Computed values

[PBEsol on r²SCAN geometries] TiSi2 (Fddd), Rh migration by the vacancy mechanism, on Ti's site, paired with a vacancy of Ti, axes a < b < c (remark: the same calculation in r2SCAN missed its lab check; an upper bound): activation energy for diffusion with a frozen-in vacancy concentration = 3.69 eV
[ωB97M-V/SMD//B3LYP-D4 with no outer waters] monoanion [MoCl6]⁻ in water solution, spin-1/2 octahedral complex: Mo charge in Knizia's intrinsic atomic orbital scheme = 1.25 e, mean IAO partial charge on the Cl ligands = -0.38 e, spin population on Mo = 0.91
[rev-vdW-DF2] SiFN(CH3)2* → SiN(CH3)2* + F* on the Si-terminated Mo3Si(110) surface (remark: not checked against measurements): ΔE_r (each adsorbed species calculated separately) = 0.38 eV
[HSE06] Nb on S's site in free-standing monolayer 2H-WS2: lowest-energy charge state for a mid-gap Fermi level = 0.00 e, maximum stable defect charge q_max = 1 e, stable charge state, min. = 0.00 e
[r²SCAN] InGaZnO4 quenched into the amorphous state at 3 K ps⁻¹, O atom (of a hydroxyl; neighbours Ga at 1.92 Å (which has 5 O), In at 2.18 Å (5 O); H at 0.971 Å; 0.97 Å from the defect) at interstitial H (charge -1; as a hydroxyl; nearest metals Ga at 2.4 Å, In at 2.7 Å, Ga at 2.7 Å, In at 2.9 Å and Ga at 3.2 Å) (remark: not checked against measurements; a learned potential made the glass; it may ionize in a larger cell; metals trap two of the electrons, and in HSE06 such forms are almost never as stable as charge +1; without the cell's charged background, about 0.2 eV higher per unit of positive charge; with the core hole its sign may differ): initial-state ΔBE(O 1s) vs. the O mean in the defect-free film = 0.43 eV, initial-state oxygen 1s core-electron binding energy minus that of the same atom without the defect = 0.62 eV
[HSE06] GaTe (monolayer, freestanding) with an in-plane pair of adjacent V_Te defects (remark: the same atoms are lower as another defect; a charge is only barely stable; such values missed their lab check): charge-state transition level (1+/2+) referenced to the VBM = 0.05 eV, charge-state transition level (1+/2+) under the CBM = 2.12 eV, vacuum-referenced (+2/+1) charge transition level = -5.68 eV
[rev-vdW-DF2//r²SCAN+rVV10] amorphous Al2O3 surface with an OH density of 7.2 nm⁻², reaction O-H* + MoO2Cl2 → O-MoO2Cl* + HCl at a full inhibitor layer of butylphosphonic acid (bound by BuPO3H2 + OH* → PC4H10O3* + H2O; 5.4 per nm²), less one molecule per cell,, A = 1.11 nm² per cell (remark: not checked against measurements; one patch of a glass that a learned potential made; the reference layer relaxed to a lower form; the slab has a lower form): E(adsorbed products) − E(separated reactants) = 0.02 eV, reaction energy from the separated reactants to the separated products = -0.65 eV
[ωB97M-V//ωB97X-D3(BJ)] gas-phase ion-pair formation e⁻ + HfMeF3 → HfF3⁺ + CH3⁻ + e⁻ (remark: not checked against measurements): thermochemical onset at 0 K = 11.44 eV
[harmonic transition-state theory on rev-vdW-DF2] decomposition TiHF3* → TiF3* + H* over Al-terminated γ-TiAl(110) (remark: this method missed its lab check on barriers; the saddle is mainly another motion than the bond's breaking): log10(k_f/s⁻¹) at 200 °C = 8.2, log10(k_f/s⁻¹) at 300 °C = 9.1, log10(k_f/s⁻¹) at 400 °C = 9.8, lg(k_rev/s⁻¹) at 300 °C, site-normalised, unit coverages = 9.3
[TASK on r²SCAN geometries] heavily doped InGaZnO4 (R3m) in which 3.1×10²¹ hafnium atoms per cm³ replace 25% of the zinc atoms, crystal with separate Ga and Zn layers, neutral dopants in a periodic supercell, undoped r2SCAN lattice parameters, without SOC (remark: not checked against measurements): doping-induced conduction band edge shift (aligned at the host cores) = -0.329 eV, spectral weight retained by the conduction band edge = 98 %, hafnium character of the conduction band edge = 2.0 %
[ωB97M-V/SMD//B3LYP-D4 with no outer waters] uncharged aqueous species [Ni(H3SiO4)2(H2O)4], octahedral, triplet, ligand bound by 1 O and 1 OH, protonated at O ×5 and coordinated O; ligand, in any protonation state: silicate: Wiberg bond index (WBI) for Ni–O(ligand) = 0.21, Wiberg bond order from Ni to the ligand's OH = 0.14, smallest WBI between Ni and a coordinated water molecule = 0.15, highest Wiberg bond index (WBI) between Ni and a coordinated water molecule = 0.17
[scalar-relativistic ωB97M-V] free pair of neutral copper and indium atoms, lowest-energy spin-unrestricted solution found (remark: unlike r2SCAN's): net number of unpaired electrons at 0.45 Å = 0.00, net number of unpaired electrons at 1.5 Å = 0.00
[r²SCAN] HfO2 (Pca21), interstitial O, in its lowest form at each charge (remark: not checked against measurements): minimum eigenvalue of the elastic dipole tensor P(q = -2), electron chemical potential at the VBM (positive for a defect that expands the host) = 2.7 eV, P_2 (principal elastic dipole components ordered P_1 ≤ P_2 ≤ P_3, positive = expansive), q = -2, E_F = E_VBM = 9.4 eV, elastic dipole tensor, max. principal value (q = -2, E_F at VBM, > 0 for expansion) = 20.5 eV
[r²SCAN] wurtzite AlN with Li on 4.17% of the cation sites and Ti on 8.33% of the cation sites, stress-free, one quasi-random Al42Ti4Li2N48 cell (remark: not checked against measurements): unit-cell edge length a = 3.132 Å, c-axis lattice constant = 4.983 Å
[optB88-vdW//r²SCAN+rVV10] amorphous Si3N4 surface with NH2 and NH densities of 4.3 and 4.3 nm⁻², respectively, bearing Mo(cht)(CO)2* formed from Mo(cht)(CO)3 by CO elimination, reaction Mo(cht)(CO)2* + H2 → MoH(cht)(CO)2* + H* (with that H on an atom that held the fragment), A = 1.16 nm² per cell (remark: not checked against measurements; its edge-sharing tetrahedra may be unusually reactive; one patch of a glass that a learned potential made; other bonds change too; the reference surface relaxed to a lower form; the slab has a lower form): E(adsorbed products) − E(separated reactants) = 0.54 eV
[PBE0-D3(BJ)//ωB97X-D3(BJ)] gas-phase dissociative electron attachment e⁻ + SnMe3(CH2tBu) → SnMe2(CH2tBu)⁻ + CH3 (remark: not checked against measurements): thermochemical onset at 0 K = 1.30 eV